First-principles data

1. gas-phase ion-pair formation e⁻ + AlH(OSiMe3) → Al(OSiMe3)⁺ + H⁻ + e⁻: r²SCAN-D4//ωB97X-D3(BJ) (remark: not checked against measurements) thermochemical threshold energy at 0 K 9.28 eV
2. gas-phase dissociative electron attachment e⁻ + InMe2(NMe3) → InMe(NMe3) + CH3⁻: B2GP-PLYP-D3(BJ)//ωB97X-D3(BJ) (remark: not checked against measurements) thermochemical threshold energy at 0 K 1.24 eV
3. gas-phase dissociative electron attachment e⁻ + GeMe(SiH3) → GeMe + SiH3⁻: B2GP-PLYP-D3(BJ)//ωB97X-D3(BJ) (remark: not checked against measurements) thermochemical threshold energy at 0 K 1.15 eV
4. gas-phase dipolar dissociation (SiH3)2O + e⁻ → SiH3⁻ + SiH3O⁺ (rearranged) + e⁻: r²SCAN-D4//ωB97X-D3(BJ) (remark: not checked against measurements) thermochemical threshold energy at 0 K 10.27 eV
5. gas-phase dissociative electron attachment e⁻ + SnH2Et2 → SnHEt2⁻ + H: B2GP-PLYP-D3(BJ)//ωB97X-D3(BJ) (remark: not checked against measurements) thermochemical threshold energy at 0 K 1.50 eV
6. gas-phase electron-impact dissociative ionization e + AlH3(NH3) → AlH2(NH3)⁺ + H + 2e: B2GP-PLYP-D3(BJ)//ωB97X-D3(BJ) (remark: not checked against measurements) thermochemical threshold energy at 0 K 9.13 eV
7. gas-phase dissociative electron attachment e⁻ + FeCp(NH2) → FeCp + NH2⁻: r²SCAN-D4//ωB97X-D3(BJ) (remark: not checked against measurements; a ground state's spin is unsure) thermochemical threshold energy at 0 K 2.99 eV
8. gas-phase electron-impact dissociative ionization e + AsOBr → AsBr⁺ + O + 2e: r²SCAN-D4//ωB97X-D3(BJ) (remark: not checked against measurements) thermochemical threshold energy at 0 K 13.99 eV
9. gas-phase electron-impact dissociative ionization e + Ta(O)H → TaH⁺ + O + 2e: ωB97M-V//ωB97X-D3(BJ) (remark: not checked against measurements; a ground state's spin is unsure) thermochemical threshold energy at 0 K 15.13 eV
10. gas-phase dissociative ionization e⁻ + NbEtF4 → NbEtF3 + F⁺ + 2 e⁻: ωB97M-V//ωB97X-D3(BJ) (remark: not checked against measurements) thermochemical threshold energy at 0 K 22.75 eV
11. gas-phase ion-pair formation e⁻ + MoCpCl(CO)3 → MoCl(CO)3⁻ + Cp⁺ + e⁻: B2GP-PLYP-D3(BJ)//ωB97X-D3(BJ) (remark: not checked against measurements) thermochemical threshold energy at 0 K 8.15 eV
12. gas-phase electron-impact dissociative ionization e + MoF(NH2) → Mo(NH2)⁺ + F + 2e: r²SCAN-D4//ωB97X-D3(BJ) (remark: not checked against measurements) thermochemical threshold energy at 0 K 12.38 eV
13. the gas-phase dissociative electron attachment e⁻ + GaH2(NH2) → GaH(NH2)⁻ + H: ωB97M-V//ωB97X-D3(BJ) (remark: not checked against measurements) thermochemical threshold energy at 0 K 2.25 eV
14. gas-phase dissociative ionization e⁻ + iPr-amd → (CH3)2CHNCNCH(CH3)2 + CH3⁺ + 2 e⁻, parent molecule: the neutral radical of the N,N'-diisopropylacetamidinato ligand: B2GP-PLYP-D3(BJ)//ωB97X-D3(BJ) (remark: not checked against measurements) thermochemical threshold energy at 0 K 10.58 eV
15. gas-phase dissociative ionization e⁻ + NbMe → Nb + CH3⁺ + 2 e⁻: r²SCAN-D4//ωB97X-D3(BJ) (remark: not checked against measurements) thermochemical threshold energy at 0 K 12.52 eV
16. gas-phase dissociative electron attachment e⁻ + TiEtCl2 → TiEtCl + Cl⁻: PBE0-D3(BJ)//ωB97X-D3(BJ) (remark: not checked against measurements) thermochemical threshold energy at 0 K 1.28 eV
17. gas-phase dissociative ionization e⁻ + SiMe2(NH2) → SiMe2 + NH2⁺ + 2 e⁻: r²SCAN-D4//ωB97X-D3(BJ) (remark: not checked against measurements) thermochemical threshold energy at 0 K 14.67 eV
18. gas-phase dissociative electron capture by [SnF4(py)] producing F⁻ and neutral [SnF3(py)], py: pyridine: PBE0-D3(BJ)//ωB97X-D3(BJ) (remark: not checked against measurements) thermochemical threshold energy at 0 K 1.42 eV
19. the gas-phase dissociative electron attachment e⁻ + IrO2Br2 → IrO2Br + Br⁻: B2GP-PLYP-D3(BJ)//ωB97X-D3(BJ) (remark: not checked against measurements; spin-contaminated) thermochemical threshold energy at 0 K -2.69 eV
20. OH⁺ + IrO + 2e⁻ fragmentation channel of gas-phase IrO(OH) under electron impact: B2GP-PLYP-D3(BJ)//ωB97X-D3(BJ) (remark: not checked against measurements; a ground state's spin is unsure) thermochemical threshold energy at 0 K 17.59 eV
21. gas-phase ion-pair formation e⁻ + AlH(iPr) → Al(iPr)⁺ + H⁻ + e⁻: r²SCAN-D4//ωB97X-D3(BJ) (remark: not checked against measurements) thermochemical threshold energy at 0 K 8.56 eV
22. gas-phase dissociative ionization e⁻ + MoO2Et → Mo(O)Et + O⁺ + 2 e⁻: B2GP-PLYP-D3(BJ)//ωB97X-D3(BJ) (remark: not checked against measurements) thermochemical threshold energy at 0 K 20.68 eV
23. gas-phase dissociative electron capture by CF3CH2OH producing the rearrangement ion [CF3CHOH]⁻ and a free H atom, parent molecule: 2,2,2-trifluoroethanol: PBE0-D3(BJ)//ωB97X-D3(BJ) (remark: not checked against measurements) thermochemical threshold energy at 0 K 1.60 eV
24. dissociative ionization of gaseous TiOI into TiI + O⁺ + 2 e⁻ by electron impact: CCSD(T)//ωB97X-D3(BJ) (remark: not checked against measurements; a large triples correction) thermochemical threshold energy at 0 K 20.83 eV